Computed values

crystal; space group; functional; result
Cs2K2PuO6; C2/m; hybrid DFT (HSE06); theoretical band gap 2.61 eV
VAl14 intermetallic; P42/mnm, tetragonal; DFT (r2SCAN); "Re(ε) at 633 nm -30; Im(ε) at 633 nm 50"
Ba2PdCuSn4 intermetallic; Amm2, orthorhombic; DFT (r2SCAN); "electric field gradient V_zz at Pd -2.50 ×10²¹ V/m²; Pd-site field-gradient asymmetry parameter 0.31; Pd quadrupolar coupling constant C_Q (absolute value) 39.9 MHz; highest NQR transition frequency for Pd 11.7 MHz; electric field gradient V_zz at Cu 1.40 ×10²¹ V/m²; Cu-site field-gradient asymmetry parameter 0.08"
B1 Na1 O2; R-3c, rhombohedral; DFT (r2SCAN); "B/G 2.36; longitudinal elastic wave velocity (v_l) 5.75 km s⁻¹; S-wave velocity V_S 2.99 km s⁻¹; average speed of sound 3.35 km s⁻¹; Θ_D 452 K; theoretical minimum κ_L 1.3 W/(m·K)"
yttrium copper indium sulfide (Y2CuInS4); Cmcm, orthorhombic; DFT (r2SCAN); "pressure derivative of the band gap -79.7 meV/GPa; theoretical hydrostatic deformation potential of the gap (dE_g/dlnV) 4.57 eV; theoretical direct-gap volume deformation potential a_V 4.08 eV; bulk modulus B 57.3 GPa"
K2Rh2NpSe6; C2/m; r2SCAN+rVV10; "neptunium 5f band centre (filled states only, valence band top at zero) -0.55 eV; selenium 4p occupation number per atom 4.5; selenium 4p band centre (filled states only, valence band top at zero) -2.70 eV"
Y3Nb2Al9 intermetallic; Immm, orthorhombic; DFT (r2SCAN); "average atomic basin volume of yttrium from Bader analysis 16.6 Å³; average atomic basin volume of niobium from Bader analysis 21.9 Å³; average atomic basin volume of aluminum from Bader analysis 20.3 Å³"
K1 P2 S7 V1; C2, monoclinic; DFT (r2SCAN); "average atomic basin volume of potassium from Bader analysis 23.5 Å³; average atomic basin volume of vanadium from Bader analysis 10.0 Å³; average atomic basin volume of phosphorus from Bader analysis 10.3 Å³; average atomic basin volume of sulfur from Bader analysis 30.0 Å³"
F5 N2 Sr4; Immm, orthorhombic; DFT (r2SCAN); "nitrogen 2p occupation number per atom 4.0; occupied N 2p band center relative to the Fermi level -4.39 eV; fluorine 2p occupation number per atom 5.8; occupied F 2p band center relative to the Fermi level -6.73 eV"
silver indium hafnium sulfide (AgInHfS4); Imma, orthorhombic; DFT (r2SCAN); "average atomic basin volume of silver from Bader analysis 22.4 Å³; average atomic basin volume of indium from Bader analysis 15.3 Å³; average atomic basin volume of hafnium from Bader analysis 12.4 Å³; average atomic basin volume of sulfur from Bader analysis 26.8 Å³"
La6CoRuSn2 intermetallic; I4/mmm, tetragonal; DFT (r2SCAN); "CIELAB lightness L* 75; CIELAB red-green coordinate a* 1; b* (CIELAB color) 0.00; CIELAB chroma 1"
thallium copper bromide (Tl2CuBr4); P4/mmm, tetragonal; r2SCAN+rVV10; "hole effective mass in the ab plane 1.1 m_0; hole eff. mass (c direction) 0.47 m_0"
Mg30CoMnO32; P4/mmm; r2SCAN+U shifted to the HSE06 gap; "static refractive index n(0) 1.70; electronic part of the relative permittivity (ε_el) 2.89; refractive index at 589 nm 1.72; birefringence Δn at long wavelengths 0.012; refractive-index anisotropy at 589 nm 0.014; Abbe's number 63"
radium neptunium oxide (Ra3NpO6); C2/m, monoclinic; r2SCAN+U; E_f -3.07 eV atom⁻¹
La2IrIn8 intermetallic; P4/mmm, tetragonal; DFT (r2SCAN); "R(450 nm) 59 %; R(550 nm) 66 %; R(633 nm) 65 %; R(650 nm) 64 %"
Ge3 Se4 Sr1; Pm, monoclinic; hybrid DFT (HSE06); "theoretical smallest direct band-gap energy E_g,dir 0.89 eV; bandgap calculated with spin–orbit coupling (SOC) 0.86 eV"